Calculated properties

Hf4C3Sb (P63/mmc) by mBEEF (remark: doubtful) => density of states within about 0.4 eV of the Fermi level 0.325 states/eV per atom
TaHf2S3Se3 (P3m1), v(Se)^0 (site 3 of 3), supercell of 36 atoms by HISS => density of states within about 0.4 eV of the Fermi level 0.243 states/eV per atom
RhPt2Zn4 (I4/mmm), Al substituting for Zn, 25% Al by rev-vdW-DF2 => density of states within about 0.4 eV of the Fermi level 0.266 states/eV per atom
Ca2Ag7Al3 (P2/m), neutral Ca-on-Ag antisite (site 2 of 5), 24-atom cell by r2SCAN+rVV10 => density of states within about 0.4 eV of the Fermi level 0.370 states/eV per atom
AlLa (Cmcm) by rev-vdW-DF2 => density of states within about 0.4 eV of the Fermi level 0.752 states/eV per atom
Zr2PS2 (R-3m), N(S), 1 in every 14 substituted by r2SCAN+SOC => density of states within about 0.4 eV of the Fermi level 0.239 states/eV per atom
Y8C3N (R-3m), neutral Y vacancy (next to 2 C and 1 N), 24-atom cell by DFT (PBEsol) => density of states within about 0.4 eV of the Fermi level 0.814 states/eV per atom
ordered Ti4Al2.5Ga0.5 (Immm) by DFT (PBEsol) => density of states within about 0.4 eV of the Fermi level 0.660 states/eV per atom, shear modulus (Hill average) 98.79 GPa, Young's modulus (Hill average) 234.2 GPa, highest zone-centre vibration of the computed cell 487.3 cm⁻¹, energy of mixing from Ti4Al3 and Ti4Ga3 in the P6/mmm structure -4.802 meV/atom, Poisson's ratio (Hill average) 0.185
BiSn3Au3Sb2 (P1) by vdW-DF2 => density of states within about 0.4 eV of the Fermi level 0.458 states/eV per atom
Zn2AuMg5 (Fmmm), Mg(Zn)^0, supercell of 32 atoms by HSE06 hybrid DFT => density of states within about 0.4 eV of the Fermi level 0.276 states/eV per atom
Sn2CuAu8 (Immm), Cu(Au)^0 (12-fold site), supercell of 33 atoms by rev-vdW-DF2 => density of states within about 0.4 eV of the Fermi level 0.310 states/eV per atom
VMoSe2Te2 (Pm) by rVV10 => density of states within about 0.4 eV of the Fermi level 0.609 states/eV per atom, spin polarisation near the Fermi level -14.79 %, largest spin moment on one atom 0.632 μB
FeTaAs (Pnma), v(Ta)^0, supercell of 24 atoms by r2SCAN meta-GGA => density of states within about 0.4 eV of the Fermi level 0.648 states/eV per atom
TiHf2NbO8 (Cmm2), neutral Hf vacancy (site 1 of 2), 24-atom cell by r2SCAN meta-GGA (remark: doubtful: the average over energy may be far from the value at the Fermi level itself, and can even change the other way) => density of states within about 0.4 eV of the Fermi level 0.193 states/eV per atom, spin polarisation near the Fermi level -46.17 %
ordered Hf0.25Ti0.75As0.5P0.5 (P3m1), Se(P) (next to 6 Ti), 1 in every 8 substituted by r2SCAN+SOC => density of states within about 0.4 eV of the Fermi level 0.379 states/eV per atom
Pt6NbAl8 (Cm), close pair by r2SCAN+SOC => density of states within about 0.4 eV of the Fermi level 0.314 states/eV per atom
Ga3BN2As2 (Cm), v(Ga)^0 (site 2 of 3), supercell of 32 atoms by DFT (PBEsol) => density of states within about 0.4 eV of the Fermi level 0.193 states/eV per atom
Ru2BiScO6 (R3), Hf(Sc), 1 in every 4 substituted by BLYP (remark: doubtful: the average over energy may be far from the value at the Fermi level itself, and can even change the other way) => density of states within about 0.4 eV of the Fermi level 0.595 states/eV per atom
Y3SeS2 (P-3m1), neutral Se vacancy, 24-atom cell by rev-vdW-DF2 => density of states within about 0.4 eV of the Fermi level 0.502 states/eV per atom
YSi3 (I4/mmm), Mo(Y) (12-fold site), 1 in every 8 substituted by DFT (PBEsol) => density of states within about 0.4 eV of the Fermi level 0.440 states/eV per atom
UAsTe (P4/nmm), Se(Te), 1 in every 8 substituted by LDA+SOC => density of states within about 0.4 eV of the Fermi level 1.922 states/eV per atom, net spin moment of the cell 12.95 μB, largest spin moment on one atom 1.580 μB, largest orbital moment on one atom, in size 2.687 μB
Co4RhNb (F-43m), v(Co)^0, supercell of 24 atoms by HSE06 hybrid DFT => density of states within about 0.4 eV of the Fermi level 0.395 states/eV per atom, spin polarisation near the Fermi level -37.68 %, net spin moment of the cell 30.29 μB, largest spin moment on one atom 2.182 μB
In3Te4 (R-3m) by r2SCAN+rVV10 => density of states within about 0.4 eV of the Fermi level 0.205 states/eV per atom
TaS2 (tantalum disulfide) (R-3m) by r2SCAN+rVV10 => density of states within about 0.4 eV of the Fermi level 0.460 states/eV per atom
BiBa4Se2 (I41/amd), P(Se), 1 in every 8 substituted by HSE06 hybrid DFT => density of states within about 0.4 eV of the Fermi level 0.534 states/eV per atom
Nb2Mo16C9 (C2), middle pair by r2SCAN meta-GGA => density of states within about 0.4 eV of the Fermi level 0.575 states/eV per atom, interaction energy of the pair (negative for attraction) -0.026 eV
Au7Pd5Ba (C2) by DFT (PBEsol) => density of states within about 0.4 eV of the Fermi level 0.498 states/eV per atom
CoIrGe2 (Fm-3m), In(Ge), 1 in every 16 substituted by BEEF-vdW (remark: doubtful: the average over energy may be far from the value at the Fermi level itself, and can even change the other way) => density of states within about 0.4 eV of the Fermi level 0.573 states/eV per atom, spin polarisation near the Fermi level -20.91 %
epsilon-tantalum nitride (P-62m), Ag(Ta) (3-fold site), 1 in every 18 substituted by r2SCAN meta-GGA => density of states within about 0.4 eV of the Fermi level 0.194 states/eV per atom
Al4Zn3PdCa2 (P-4m2), v(Al)^0 (site 1 of 3), supercell of 30 atoms by r2SCAN meta-GGA => density of states within about 0.4 eV of the Fermi level 0.463 states/eV per atom
ordered Ta0.875Nb0.125 (I4/mmm), Zr(Ta) (site 1 of 3), 14.3% Zr doping by r2SCAN+rVV10+SOC => density of states within about 0.4 eV of the Fermi level 1.349 states/eV per atom
AlNi5SeS (Cmcm) by mBEEF => density of states within about 0.4 eV of the Fermi level 0.496 states/eV per atom